## ZrSnS4 [P2_1, No. 4]
r2SCAN meta-GGA results
atomic volume: 22.0 Å³ per atom

## BaNb2O6 [C2/m], (110) surface, 10.8 Å film
HSE06 hybrid DFT results
VBM depth below vacuum: 7.60 eV

## Ge3Bi2Te6 [P1], Sb substituting for Ge (site 3 of 3), 1 in 9
HSE06 hybrid DFT results
remark: doubtful
density of states within about 0.4 eV of the Fermi energy: 0.354 states/eV per atom

## In2PSb [Cm, No. 8]
r2SCAN+SOC results
remark: doubtful: it includes the strain energy of another functional's geometry
heat of formation: -0.28 eV/atom

## Sc4Ir2Rh(0001) surface [R-3m, No. 166], 21.9 Å thick film
HSE06 hybrid DFT results
density of states within about 0.2 eV of the Fermi energy: 0.514 states/eV per atom

## Ta3MoAs3P [Cm, No. 8]
PET-MAD-S 1.6 (machine-learned potential) results
atomic volume: 16.7 Å³ per atom

## NaMnO4 [P2_1/c, No. 14], neutral manganese vacancy, pure-element reservoirs, 24-atom supercell
GGA-PBEsol results
remark: doubtful
ΔEf: 6.44 eV

## FeNi5(010) surface [Cmmm, No. 65], 10.4 Å thick film
HSE06 hybrid DFT results
remark: doubtful: the run may have ended in a false, metastable or unconverged electronic or spin state
density of states within about 0.2 eV of the Fermi energy: 0.329 states/eV per atom
near-EF spin polarization: -16.37 %
largest single-site spin moment (m_max): 3.406 μB

## Co2PtNi2 [C2/m, No. 12]
HSE06 hybrid DFT results
calculated energy gap: 0.00 eV

## CdAlAsSe [R3m, No. 160]
PET-OMAD-S (machine-learned potential) results
heat of formation: -0.50 eV/atom

## SrCuBi(11-20) surface [P-6m2, No. 187], 18.2 Å thick film
DFT-LDA results
density of states within about 0.2 eV of the Fermi energy: 0.228 states/eV per atom

## CaNiO3 [R-3c], Na substituting for Ca, 1 in 8
r2SCAN+rVV10+SOC results
energy of substitution: 5.29 eV